Computed values

When a (110)-oriented surface of strontium disilicide (SrSi2) (#212) (outermost layer 2 Si, subsurface SrSi2) is calculated with r2SCAN, the tensile surface stress averaged over directions is 1.1 N/m. We ran r2SCAN on a (112)-oriented surface of rhodium orthovanadate (RhVO4) (#63) (outermost layer a half-occupied layer of O, subsurface a half-occupied layer of O and O) and found that its tensile surface stress averaged over directions is 0.1 N/m. We ran r2SCAN+rVV10 on the (10-1) surface of C3H4KN7O (P21) (ending in K (out of KH) over O, H (out of KH) and HN2) and found that its tensile surface stress averaged over directions is 0.0 N/m. When the (10-10) surface of Ti3GaC2 (P63/mmc) (ending in half a plane of TiGa over TiC) is calculated with r2SCAN, the tensile surface stress averaged over directions is 0.4 N/m. When La6P2Te3S(100) surface (#12) (outermost layer La, subsurface PTe, La, La and TeS) is calculated with r2SCAN+rVV10, the tensile surface stress averaged over directions is 1.1 N/m. When a (11-1)-oriented surface of magnesium wolframate (MgWO4) (#13) (outermost layer O, subsurface O and MgWO2) is calculated with r2SCAN, the tensile surface stress averaged over directions is 0.8 N/m. We ran r2SCAN on Nb2O3F3(0001) surface (#166) (outermost layer a half-occupied layer of F, subsurface Nb) and found that its tensile surface stress averaged over directions is -0.9 N/m. We ran r2SCAN on the (112) surface of TmNiGa4 (Cmcm) (ending in Ga over Ni) and found that its tensile surface stress averaged over directions is 1.6 N/m.